DFT results

amorphous SiO2 with 4.1 OH per nm², band of the bend of OH bonded to Si (mixed with the Si-O stretch of OH bonded to Si; O-C stretch of CH3 bonded to O; 2 modes per cell) at the reacting site after the step O-H* + Si(nPr)(OMe)3 → O-Si(nPr)(OMe)2* + MeOH, 1.5 nm² cell; r²SCAN+rVV10 (remark: not checked against measurements; one small patch, and a learned potential made the glass; the product may have lower forms); infrared intensity per cell for polarization perpendicular to the surface 37 km/mol